Crystal & Symmetry & Case & Theory & Remark & Intragranular κ_lat along the a axis (grain size 100 nm) [W/(m K)] & Lattice thermal conductivity κL of an individual 100 nm crystallite along the b axis [W/(m K)] & κL ∥ c (within one 100 nm grain) [W/(m K)] \\
\hline
RhCr₂Ag₂S₆ & C2/m, No. 12 & absolute temperature 300 K & r2SCAN & metallic, and in good metals electrons carry most of the heat; the lattice part leaves out scattering by electrons, so may be too high & 2.8 & 2.8 & 2.8 \\
ZnCaGe₂O₆ & C2/c, No. 15 & absolute temperature 300 K & r2SCAN & - & 3.4 & 3.3 & 5.1 \\